First-principles data

L-Mg2NF, F_i | r²SCAN with HSE06 band edges | emission bandwidth at 300 K for electron capture by a center of charge 0 0.67 eV
ferroelectric LiTaO3, Cl_i | r²SCAN with HSE06 band edges | emission bandwidth at 300 K for electron capture by a center of charge 0 0.79 eV
ScGeSbO6 (P42nm), Ge on Sb's site | HSE06 (remark: further charges may be stable) | (0/−) charge transition level above the VBM 0.67 eV | (0/−) charge transition level below the CBM 3.12 eV
kermesite (Sb2OS2) (P-1), N_O, crystallographic site 2i, (x, y, z) = (0.07, 0.91, 0.07) | r²SCAN+rVV10 with HSE06 band edges | number of unpaired electrons in the +2 charge state 1 | number of unpaired electrons in the +1 charge state 0.00 | number of unpaired electrons in the 0 charge state 1 | number of unpaired electrons in the -1 charge state 0.00
CuGaTeS(011) slab (I212121), S-terminated, with Ga beneath, from the bulk band edges | r²SCAN | electron affinity χ 4.56 eV
Rb2SiAs2(010) slab (Ibam), Rb-terminated, with As beneath, from the bulk band edges | HSE06 | IP 2.57 eV
monoclinic HfO2 (P21/c), nearest-neighbor H_i–V_O pair | HSE06 | pair binding energy ((V_O–H_i)^{3+} formed from V_O^{2+} + H_i^{+}, positive means attraction) -0.24 eV | pair binding energy ((V_O–H_i)^{-} formed from V_O^{0} + H_i^{-}, positive means attraction) 0.75 eV | pair binding energy ((V_O–H_i)^{2-} formed from V_O^{-} + H_i^{-}, positive means attraction) 0.64 eV
SrNi2P2 (I4/mmm), dilute Mn solute | r²SCAN (remark: it replaces Ni; with a chemical potential of -0.71 eV for the replaced atom) | solution energy relative to the elemental solute -0.73 eV
RbDyO2 (R-3m), Mg on Dy's site | r²SCAN with HSE06 band edges | emission bandwidth at 300 K for electron capture by a center of charge 0 0.67 eV
Cs2HfF6 (P-3m1), H_i | DD-RSH-CAM | (+/−) charge transition level above the VBM 9.31 eV | (+/−) charge transition level below the CBM 4.21 eV
Cs2Cu3SnF12(0001) slab (R-3m), terminated by 3 F, with 3 Cu beneath, from the bulk band edges | r²SCAN | electron affinity χ 5.12 eV
Au2Be(001) slab (I4/mmm), Au-terminated, with Be beneath | r²SCAN | direction-averaged surface stress (tensile positive) 3.8 N/m